Within r²SCAN+rVV10, a surface Al atom (bonded to F and 3 N; 1.7 Å below the adsorbate-free surface's top heavy atom) beside intact adsorbed HBr on AlN(0001), with three F for every four top Al atoms (coverage 1.00 per nm²) (remark: the slab has an unscreened polarization field; at best metastable, as a reacted form is lower; a bond of the surface opens) is found to have a bond length Al-F of 1.65 Å, a shortest bond length Al-N of 1.91 Å and a longest bond length Al-N of 1.92 Å.
Within r²SCAN+rVV10//rev-vdW-DF2, the reaction Ru(tmm)(CO)3* → Ru(CH2C(CH)CH2)(CO)3* + H* on Ru(10-15) precovered with 8.9 CO per nm² (1.69 nm² cell, tmm: trimethylenemethane) (remark: the same calculation in rev-vdW-DF2 missed its lab check on clean surfaces' barriers) is found to have an energy of the transition state relative to the gas-phase reactant of -2.54 eV and an energy of the transition state less that on the clean surface, both relative to the gas of 2.16 eV.
Within HSE06, an O vacancy with added N near the interface of orthorhombic HfO2(100) on amorphous SiO2 (0.3 Å from interface 1, on the orthorhombic HfO2 side) (remark: one site in one model; shallow levels aren't counted; the defect moves or rebonds away from this site; includes a wider rearrangement of the stack; a more oxidized form may be more stable) is found to have a stable charge with the Fermi level at the VBM of orthorhombic HfO2 of 5 e and a stable charge with the Fermi level at the CBM of orthorhombic HfO2 of -1 e.
A Cl atom (in Cl3Hf; bonded to Hf; one of 2 alike) of reacted HfCl4 (split into Cl3Hf (on F and Ga) and Cl (on Ga)) on β-Ga2O3(010) fluorinated with 2.9 terminal F and 8.7 bridging F per nm² (θ = 0.73 nm⁻²) was studied in PBEsol ΔSCF on r²SCAN+rVV10 geometries (remark: its lab check passed, but had no case like this; the surface is metastable, as it has a lower form; other products may be lower), where its core-level Cl 2p3/2 binding energy (from the vacuum level of the adsorbate-free surface, calibrated to one measured line) equals 205.12 eV.
gaseous W(vtms)(CO)4 (name: tetracarbonyl(vinyltrimethylsilane)tungsten) was studied in ωB97M-V without VV10//ωB97X-D3(BJ) (remark: not checked against measurements), where its mean static electronic polarizability equals 29.2 Å³.
Within HSE06+D3(BJ), an O vacancy near the interface between amorphous Al2O3 and monolayer WSe2, Al2O3 on top (5.8 Å from interface 1 in a-Al2O3, coordinated by 4 Al) (remark: one site in one model; one charge is only metastable; an unsure charge correction; a lower structure may be missing; this method missed its lab check) is found to have a transition level above valence band of monolayer WSe2 (+2/0) of 1.97 eV, a transition level below conduction band of monolayer WSe2 (+2/0) of -0.22 eV, a transition level above valence band of amorphous Al2O3 (+2/0) of 4.28 eV and a transition level below conduction band of amorphous Al2O3 (+2/0) of 1.16 eV.
the second transition state in the aqueous cleavage of the Si-O bond of Si(CH2Cl)(CH3)2-OSiH3 (a cluster model of a silylated oxide or low-k film) by HF2⁻ (3 further explicit waters, etchant at 1 mol/L, associative path; at this point: Si-O breaks and H transfer) was studied in ωB97M-V/SMD//B3LYP-D4, where its Si-O Wiberg bond order (bond to the leaving group) equals 0.37, its intrinsic atomic orbital charge on the central Si equals 1.55 e and its intrinsic atomic orbital charge on the leaving O equals -0.93 e.
A P_Si-Mg_Si pair in 4H-silicon carbide (space group P6_3mc, #186) (4H polytype, charge 0, spin 1/2, on the quasi-cubic site of Si and the quasi-cubic site of Si, about C1 symmetry, nucleus: Mg with 4 C at 2.06 to 2.19 Å, part of the defect, 2.19 Å from the atom with the most spin) was studied in r²SCAN on HSE06 geometries, where its quadrupole coupling eQVzz/h of ²⁵Mg equals 15.3 MHz and its net spin on the atom (in its Voronoi cell) equals 0.048 electrons.